Calculations on H transfer from the CH3CH(CH2)CH3 ligand of adsorbed Ru(CH3CH(CH2)CH3)Cl3 to the Al/Ru-terminated RuAl(110) surface, giving Ru(CH3C(CH2)CH3)Cl3* + H* with optB88-vdW//rev-vdW-DF2 (remark: this method puts whole depositions too far uphill) yield a reaction energy (each species adsorbed separately) of -0.10 eV. With HSE, we obtain for Mg_C–Sn_C in C (space group Fd-3m) (charge +2, spin 1, about C3v symmetry, nucleus: Sn with 6 C at 2.01 to 2.29 Å and 1 Mg at 2.25 Å, part of the defect, 2.01 Å from the atom with the most spin) (remark: probably depends on the cell's size) a net spin on the atom (in its Voronoi cell) of 0.010 electrons, a net s spin on the atom (in its PAW sphere) of -0.034 electrons, a net p spin on the atom (in its PAW sphere) of -0.016 electrons, a net d spin on the atom (in its PAW sphere) of 0.155 electrons and a net f spin on the atom (in its PAW sphere) of 0.009 electrons. With r²SCAN ΔSCF on r²SCAN+rVV10 geometries, we obtain for a surface O atom (bonded to Si, and to Mo of the adsorbate; 0.3 Å below the adsorbate-free surface's top heavy atom) beside the adsorbed product of the step O-MoCl4* + H2O2 → O-MoCl3(OOH)* + HCl (earlier: MoCl5 binds at O-H and loses Cl as HCl) on hydroxylated α-cristobalite SiO2(101) (single silanols, 4.9 OH/nm²) (coverage 0.61 per nm²) (remark: its lab check passed, but had no case like this; the product may have lower forms) a core-level O 1s binding energy (from the vacuum level of the adsorbate-free surface, calibrated to one measured line) of 537.91 eV, a core-level O 1s binding-energy shift (relative to the substrate's own line) of -0.06 eV, an initial-state part of the O 1s shift (relative to the substrate's own line) of 1.15 eV and a final-state (screening) part of the O 1s shift (relative to the substrate's own line) of -1.21 eV. With r²SCAN+rVV10, we obtain for perovskite BaTiO3 with 1 Sc for Ti and 1 F for O in 8 formula units (lowest arrangement found, stress-free, space group Cm) (remark: not checked against measurements) a mean bond length of Ba of 2.844 Å, a shortest bond of Ba of 2.757 Å, an effective coordination number of Ba of 11.9, a largest displacement of Ba from its ideal site of 0.13 Å, a mean bond length of Ti of 1.944 Å and a shortest bond of Ti of 1.811 Å. Calculations on an O atom (bonded to 3 Ga; 2.96 Å from the defect) at an O vacancy holding one H (charge +1; as H on metal; the missing O was bonded to 3 Ga; nearest metals Ga at 1.7 Å, Ga at 1.9 Å, Ga at 2.3 Å, Ga at 3.0 Å and Ga at 3.7 Å) in am-Ga2O3 with LAK on r²SCAN geometries (remark: such values missed their lab check; a learned potential made the glass) yield a quadrupole coupling C_Q of ¹⁷O of 5.96 MHz. Calculations on CH3C(C)(CH3)NH2 adsorbed on W(110) with optB88-vdW//rev-vdW-DF2 (remark: the same calculation in rev-vdW-DF2 missed its lab check) yield a formation energy (against CH4(g), NH3(g) and H2(g)) of 1.31 eV. With PBEsol ΔSCF on r²SCAN+rVV10 geometries, we obtain for a Cl atom (in CH3AlCl; bonded to Al) of reacted AlMe2Cl (split into CH3AlBrCl (with Br from the slab, with no bond to the surface) and CH3 (on Si)) on Br–Si(100)(2×1) with one Si–Br bond per dimer atom (coverage 0.85 per nm²) (remark: its lab check passed, but had no case like this; other products may be lower) a core-level Cl 2p3/2 binding energy (from the vacuum level of the adsorbate-free surface, calibrated to one measured line) of 203.99 eV. Calculations on C on Si's site next to a vacancy of Ge in zinc-blende SiGe (space group F-43m) (an ordered alloy, net spin 0 μB at charge 0 and 1 μB at charge -1) with r²SCAN + one-dimensional multiphonon theory with HSE06 coupling (remark: the same atoms are lower as another defect; the spin is unsure; may be a broken-symmetry spin state; the carrier changes its orbital on the way; from an extrapolated curve; such values missed their lab check badly, and real capture can be far faster) yield a direct multiphonon capture cross-section at 300 K (electron capture at charge 0) of 3.6e-16 cm². With r²SCAN with half a core hole, we obtain for an O atom (neighbours Ga at 1.78 Å (which has 4 O), In at 2.05 Å (5 O), Zn at 2.10 Å (5 O)) in amorphous In-Ga-Zn oxide (In:Ga:Zn = 1:1:2) (defect-free, quenched sample 5, 1 eV broadening, energy scale calibrated to ZnO's measured peak) (remark: such values missed their lab check; a learned potential made the glass) an onset of the O K-edge absorption (where the cross-section reaches 0.25 Mb) of 531.30 eV, a centroid of the O K-edge absorption (over 528 to 548 eV) of 538.94 eV, a peak energy of the O K-edge absorption (1st of 6 peaks) of 533.7 eV, a peak energy of the O K-edge absorption (2nd of 6 peaks) of 535.3 eV, a peak energy of the O K-edge absorption (3rd of 6 peaks) of 537.7 eV and a peak energy of the O K-edge absorption (4th of 6 peaks) of 539.5 eV. With r²SCAN+rVV10, we obtain for the reaction SiH3* → SiH2* + H* (decomposition of an adsorbed fragment; the group's H moves to a surface Ga atom that is two bonds from its site, and its Si atom bonds to a surface P atom that is three or more bonds from its site) at two bonded surface atoms (Ga-SiH3 and P-H) on GaP(110), otherwise clean (1.25 nm² cell) (remark: this method missed its lab check on barriers) an activation barrier of 0.85 eV and a reverse barrier of 0.90 eV. With DD-RSH-CAM, we obtain for Bi on Al's site in Ga3AlP4 (space group P-43m) (an ordered alloy) a distance from the Bi atom to its nearest neighbour, P (charge +2) of 2.55 Å and a displacement of the Bi atom from the lattice site (charge +2) of 0.00 Å. With HSE06 + one-dimensional multiphonon theory, we obtain for a vacancy of Hf next to a vacancy of O in monoclinic HfO2 (space group P21/c) (on the O site with 3 Hf neighbours at a mean 2.08 Å, net spin 0 μB at charge -2 and 1 μB at charge -3, in a metastable form at charge -3) (remark: such values missed their lab check badly, and real capture can be far faster) a direct multiphonon capture cross-section at 300 K (electron capture at charge -2) of 1.2e-21 cm², a direct multiphonon capture cross-section at 150 K (electron capture at charge -2) of 3.2e-24 cm², a direct multiphonon capture cross-section at 450 K (electron capture at charge -2) of 1.7e-20 cm², a direct multiphonon capture coefficient at 300 K (electron capture at charge -2) of 1.1e-14 cm³/s and an activation energy of the capture cross-section near 300 K (electron capture at charge -2) of 0.19 eV. Calculations on a Zr atom (in C9H17N2Zr; bonded to 2 N and 5 C, and to 2 N and Al of the surface) of reacted ZrCp(NMe2)3 (split into C9H17N2Zr (on Al and N) and C2H6N (on Al)) on clean AlN(10-10) (coverage 0.59 per nm²) with r²SCAN+rVV10 (remark: other products may be lower) yield a bond length Zr-Al (to the surface) of 2.70 Å and a height above the adsorbate-free surface's top heavy atom of 1.7 Å. With r²SCAN + transition-state theory, we obtain for missing oxygen atom in amorphous In-Ga-Sn oxide with In, Ga and Sn in the atomic ratio 1:1:1 (mean over sites) (remark: a learned potential made the glass; not checked against measurements) a log10 of the lowest-barrier hop's rate per second (charge +2, the vacancy moves, at 100 °C) of 2.9, a log10 of the lowest-barrier hop's rate per second (charge +2, the vacancy moves, at 250 °C) of 5.8 and a log10 of the lowest-barrier hop's rate per second (charge +2, the vacancy moves, at 400 °C) of 7.4. With rev-vdW-DF2, we obtain for the band of the symmetric Hf-Cl stretch of Cl bonded to Hf (one mode per cell) at the reacting site after the step HfCl4 → HfCl3* + Cl* on clean Co(0001) (0.8 nm² cell) (remark: not checked against measurements; the product may have lower forms) an infrared intensity (per cell, field normal to the surface) of 0.9 km/mol. With binary-encounter-Bethe (BEB) theory on G0W0 levels//ωB97X-D3(BJ), we obtain for gaseous MoCl5(py) (name: pentachloro(pyridine)molybdenum) (remark: not checked against measurements) an electron-impact ionization rate coefficient (Maxwellian electrons, kT = 2 eV) of 9.2e-16 m³/s, an electron-impact ionization rate coefficient (Maxwellian electrons, kT = 3 eV) of 7.8e-15 m³/s, an electron-impact ionization rate coefficient (Maxwellian electrons, kT = 5 eV) of 5.1e-14 m³/s and an electron-impact ionization rate coefficient (Maxwellian electrons, kT = 10 eV) of 2.6e-13 m³/s. Calculations on an O vacancy near the interface of SiO2 on Si3N4 (model 2) (0.6 Å into the amorphous SiO2 from interface 1, at a site bonded to 2 Si) with HSE (remark: one site in one model) yield a net spin moment (charge state -1) of 1 μB, a shortest distance across the vacancy, Si-Si (charge state -1) of 2.53 Å and a largest Hirshfeld spin of one atom, on Si (charge state -1) of 0.52 μB. With DD-r²SCAN, we obtain for interstitial Ta in wurtzite GaN (space group P63mc) (net spin 1 μB at charge +4 and 0 μB at charge +3, in a metastable form at charge +3) (remark: the same atoms are lower as another defect; an unsure charge correction; such values missed their lab check) a relaxation energy (charge +4, from the geometry of charge +3) of 1.62 eV, a Huang Rhys factor (charge +4, from the geometry of charge +3) of 71, an effective phonon energy (charge +4, along the +4/+3 configuration coordinate) of 21 meV, a relaxation energy (charge +3, from the geometry of charge +4) of 1.00 eV, a Huang Rhys factor (charge +3, from the geometry of charge +4) of 55 and an effective phonon energy (charge +3, along the +4/+3 configuration coordinate) of 16 meV. Calculations on OC(O)CHC(O)O* → OC(O)CHCO* + O* on Pt(111) with RPBE//rev-vdW-DF2 yield an activation barrier from the adsorbed reactant of 0.98 eV. With RPBE on r²SCAN geometries, we obtain for the point defect Sn_i in HfC (space group Fm-3m) (remark: not checked against measurements; it pushes an atom of C off its site) a solution energy (against bulk Sn) of 9.73 eV. Calculations on polar orthorhombic (Pca21) HfO2 with La on 6.25% of the cation sites and compensating vacancies on 1.56% of the O sites ((001) film at +1% biaxial strain, one quasi-random Hf30La2O63 cell, uniform polarization reversal through the tetragonal structure) with r²SCAN+rVV10 (remark: not checked against measurements; the tetragonal structure is no minimum here, so the path may pass by others) yield a switching barrier of 82.7 meV per formula unit, an energy of the reversed state relative to the start, with the dopants left in place of 44.1 meV per formula unit and a spontaneous polarization (half the charge switched along c) of 44.4 μC/cm². Calculations on a single Ni adatom on 4H-SiC(0001), with one H on each top Si atom with r²SCAN+rVV10 yield a distance to the nearest H atom (at the easiest hop's saddle) of 1.58 Å, a height above the clean surface's outermost atom (at the easiest hop's saddle) of 0.20 Å, a Bader charge (at the easiest hop's saddle) of 0.01 e and a magnitude of its Hirshfeld spin moment (at the easiest hop's saddle) of 0.00 μB. With LAK on r²SCAN geometries, we obtain for an In atom (bonded to 5 O at 2.04 to 2.27 Å) in amorphous In-Ga-Zn oxide (In:Ga:Zn = 2:3:1) (defect-free, quenched sample 6) (remark: such values missed their lab check, which had only other elements; a learned potential made the glass) a quadrupole coupling C_Q of ¹¹⁵In of -294 MHz. Calculations on the point defect Ir_Zr in m-ZrO2 (charge +1, spin 1, about C1 symmetry, nucleus: Zr with 7 O at 2.04 to 2.27 Å, 3.21 Å from the atom with the most spin) with r²SCAN on HSE06 geometries (remark: hardly checked against measurements for such a metal; the ground state is unsure; the isotropic part is numerically unsure by about 3 MHz; the isotropic part lacks core polarization; in a test radical the isotropic part was over 25% off the all-electron value) yield an isotropic ⁹¹Zr hyperfine coupling a of -10.0 MHz.